Calculated properties

compound  space group  case  method  remark  formation enthalpy [eV]
SiGe  Cm, no. 8  neutral Si<sub>Ge</sub> defect (site 4 of 6), 36-atom simulation cell, Si-rich chemical potentials  MACE-MPA-0 (machine-learned potential)  -  -0.01
ReMo<sub>2</sub>TiS<sub>8</sub>  Pmm2, no. 25  neutral Ti<sub>Mo</sub> defect (site 1 of 2), relative to the pure elements, supercell of 24 atoms  MACE-MPA-0 (machine-learned potential)  doubtful: it includes the strain energy of another functional's geometry  -1.16
rhombohedral PbCdI4  R-3m, #166  neutral I vacancy defect (Vac_I) (next to 3 Cd), 24-atom cell, μ_i = μ_i(pure element)  DFT-LDA  doubtful: it includes the strain energy of another functional's geometry  2.96
GeSi4  R-3m  neutral Si vacancy (site 2 of 4), 30-atom cell, Ge-rich  PW91  doubtful: it includes the strain energy of another functional's geometry  3.47
Sn<sub>2</sub>GeSi<sub>5</sub>  Cmm2, no. 35  neutral Ge<sub>Sn</sub> defect, relative to the pure elements, supercell of 32 atoms  MACE-MPA-0 (machine-learned potential)  -  -0.23
WTaSSe<sub>3</sub>  P3m1, no. 156  neutral Se<sub>i</sub> defect, relative to the pure elements, supercell of 24 atoms  PBE+D3(BJ)  -  2.40
ZrHfC<sub>2</sub>  R-3m, no. 166  neutral V<sub>Hf</sub> defect, relative to the pure elements, supercell of 28 atoms  PET-OMAD-S (machine-learned potential)  -  9.47
CdHgTe2  Cm  neutral Te vacancy (site 6 of 6), 36-atom cell, from the pure elements  PET-OMat-S (machine-learned potential)  -  1.37
BiSbTe<sub>3</sub>  -  neutral V<sub>Bi</sub> defect in a sheet, relative to the pure elements, supercell of 20 atoms  DFT (PBEsol)  doubtful: the cell, or its vacuum, may be too small for this result  1.99
Al<sub>4</sub>TeSe<sub>2</sub>S  P3m1, no. 156  neutral V<sub>S</sub> defect, relative to the pure elements, supercell of 32 atoms  PET-MAD-S 1.6+D3(BJ) (machine-learned potential)  -  4.55
WGeSi  I4mm, no. 107  neutral V<sub>Si</sub> defect, relative to the pure elements, supercell of 27 atoms  DFT (PBE)  doubtful: it includes the strain energy of another functional's geometry  1.56
IrTiO<sub>4</sub>  P-42<sub>1</sub>m, no. 113  neutral V<sub>Ir</sub> defect, relative to the pure elements, supercell of 24 atoms  r2SCAN meta-GGA  -  4.40